{"compound": "(11-20) RbCeSe2 surface", "space_group": "R-3m, #166", "system": "4.3 Å thin film", "method": "r²SCAN+SOC", "electron affinity [eV]": 2.60}
{"compound": "(11-20) ScBN2 surface", "space_group": "P3m1, #156", "system": "4.6 Å thin film", "method": "DFT (LDA)", "ionization energy [eV]": 3.57}
{"compound": "W2Mo4NbCrC8", "space_group": "Cm, #8", "method": "DFT (r2SCAN)", "volume [Å³/atom]": 10.3}
{"compound": "BaSeS", "space_group": "Cmcm, #63", "system": "two-dimensional structure, thickness 1 layer", "method": "optB86b-vdW", "electron affinity [eV]": 3.41}